Calculated properties

rhombohedral perovskite LaNiO$_{3}$, chromium atom occupying a nickel lattice site, substitution level 1/8 by PBEsol → electronic DOS in a window of about ±0.4 eV centered on the Fermi energy 0.400 states/eV per atom, spin polarisation in the vicinity of the Fermi level 16.72 %, total spin magnetic moment of the cell 3.931 Bohr magnetons, maximum site-projected spin moment 1.800 Bohr magnetons
Fr$_{2}$CdSe$_{2}$ (Ibam), gallium atom occupying a cadmium lattice site, substitution level 1/6 by r2SCAN (remark: doubtful: the moment doesn't fit the electron count, so bands are partly filled on this k-mesh) → total spin magnetic moment of the cell 0.889 Bohr magnetons, maximum site-projected spin moment 0.202 Bohr magnetons
rhombohedral BaBiO3 (R-3), Pb substituting for Bi (site 1 of 2), 1 in 6 by r2SCAN → substitution energy E$_{sub}$ 0.45 eV
(010) MgCdZnTe$_{3}$ surface (Imm2), d$_{slab}$ = 11.2 Å by mTASK → ionization potential (IP) 5.65 eV
ordered Sn$_{0.4375}$Si$_{0.5625}$ (Pmm2), indium atom occupying a tin lattice site (site 6 of 7), substitution level 1/14 by PBEsol → substitution energy E$_{sub}$ 0.17 eV
Mo$_{2}$CrIr$_{5}$ (Amm2), neutral carbon interstitial, 32-atom host supercell by PBEsol → electronic DOS in a window of about ±0.4 eV centered on the Fermi energy 0.673 states/eV per atom
CdCr2S4 (I41/amd), Al substituting for Cd, 1 in 4 by r2SCAN → a 7.232 angstrom, lattice parameter c 10.23 angstrom, average bond length at the dopant site (4 nearest neighbors) 2.297 angstrom, atomic volume change ΔΩ/Ω$_{0}$ -1.641 %
NiAs-type IrSn by rSCAN → electronic DOS in a window of about ±0.4 eV centered on the Fermi energy 0.383 states/eV per atom
SrMg$_{5}$Se$_{5}$S (Cm) by PET-OMAD-S (machine-learned potential) → volume per atom 21.3 Å³/atom
YTi3Pd12 (P4/mmm), neutral B interstitial, 32-atom cell, from the pure elements by TM (remark: doubtful: it includes the strain energy of another functional's geometry) → defect formation energy 0.59 eV
VMnRuCo (F$\bar{4}$3m) by PBEsol → heat of formation -0.07 eV per atom
beta-NaS (P6$_{3}$/mmc) by mTASK → orientationally averaged effective hole mass (harmonic average) 1.341 m_0
Zr$_{3}$AlC$_{2}$ MAX phase (P6$_{3}$/mmc), antimony atom occupying a zirconium lattice site (6-fold site), substitution level 1/18 by PET-OMat-S (machine-learned potential) → substitution energy E$_{sub}$ 6.57 eV
BaInVF6 (P3m1), neutral Ba interstitial, 27-atom cell by r2SCAN+D3(BJ)-ATM → calculated largest gap near E$_{F}$ 1.815 eV, calculated gap between the highest occupied and lowest unoccupied levels 0.000 eV
YSc$_{2}$Pd$_{4}$Zn (R$\bar{3}$m) by PBEsol → elastic constant C$_{33}$ 103.9 GPa, elastic constant C$_{44}$ 17.32 GPa, ν$_{VRH}$ 0.396, longitudinal wave speed c$_{L}$ in a polycrystal 4.079 km s⁻¹, isotropic aggregate V$_{S}$ 1.694 km s⁻¹, Debye temperature derived from elastic moduli 219.9 K
BaSr$_{4}$Zn (P4/mmm), aluminum atom occupying a zinc lattice site, substitution level 1/4 by BEEF-vdW (remark: doubtful: it includes the strain energy of another functional's geometry) → substitution energy E$_{sub}$ 0.25 eV
IrPt2Ni3Al6 (P4mm), neutral Ir-on-Ni antisite (next to 8 Al), 48-atom cell by r2SCAN+rVV10 → electronic DOS in a window of about ±0.4 eV centered on the Fermi energy 0.362 states/eV per atom
TiNi5 (Cmmm), (010) surface, 10.5 Å film by r2SCAN → γ$_{surf}$ 2.33 J/m²
Ni$_{2}$In$_{3}$ (P$\bar{3}$m1), copper atom occupying an indium lattice site (11-fold site), substitution level 1/18 by GAM (remark: doubtful: the average over energy may be far from the value at the Fermi level itself, and can even change the other way) → electronic DOS in a window of about ±0.4 eV centered on the Fermi energy 0.385 states/eV per atom
BaInBi (P3m1) by r2SCAN → a 4.901 angstrom, lattice parameter c 5.481 angstrom, D$_{calc}$ 6.716 g/cm3, mean nearest-neighbour distance 3.223 angstrom, average distance d$_{avg}$ from In to the 6 nearest atoms 3.293 angstrom
ordered Sn$_{0.5}$Ge$_{0.5}$S$_{0.75}$Se$_{1.25}$, free-standing 2D crystal by r2SCAN+rVV10 (remark: doubtful) → electron affinity χ 5.73 eV
BaPd4B (Pnma), neutral Pd interstitial, 24-atom cell by r2SCAN → electronic DOS in a window of about ±0.4 eV centered on the Fermi energy 0.277 states/eV per atom
Hg$_{3}$As$_{2}$Cl$_{2}$ (P$\bar{1}$), bromine atom occupying a chlorine lattice site, substitution level 1/10 by rVV10 → substitution energy E$_{sub}$ 0.14 eV
CaHfIr (P4/nmm), tantalum atom occupying a hafnium lattice site, substitution level 1/8 by AM05 (remark: doubtful: it includes the strain energy of another functional's geometry) → substitution energy E$_{sub}$ 0.66 eV
Zr$_{4}$NS, (110) surface slab, thickness ≈ 8 Å, indexed as {100} in the underlying tetragonal cell, Se substituted for the outermost S by HISS+SOC → workfunction 3.00 eV
HgGa$_{2}$S$_{2}$Se$_{2}$ (C2), neutral lithium interstitial, 35-atom simulation cell, with respect to the elemental phases by r2SCAN+D3(BJ) (remark: doubtful: it includes the strain energy of another functional's geometry) → defect formation energy -1.07 eV
MgPt$_{3}$ (Cmmm), lithium atom occupying a magnesium lattice site, substitution level 1/8 by PBEsol → substitution energy E$_{sub}$ 0.43 eV
Hf$_{3}$S$_{5}$Te (P31m), neutral fluorine interstitial, 27-atom host supercell by rVV10 → calculated largest gap near E$_{F}$ 0.840 eV, calculated gap between the highest occupied and lowest unoccupied levels 0.000 eV
Ti$_{5}$Si$_{3}$ (I4/mcm) by vdW-DF3-opt1 → electronic DOS in a window of about ±0.4 eV centered on the Fermi energy 1.072 states/eV per atom
Ti2GaC MAX phase (P63/mmc), Ru substituting for Ti, 1 in 16 by PBEsol → electronic DOS in a window of about ±0.4 eV centered on the Fermi energy 0.435 states/eV per atom
Ba2ThAg2Se5 (C2/m), (010) surface, 6.5 Å film by PBEsol → electron affinity χ 3.48 eV
La2Fe2Al2C (C2/m), (010) surface, 8.4 Å film by r2SCAN → electronic DOS in a window of about ±0.2 eV centered on the Fermi energy 0.860 states/eV per atom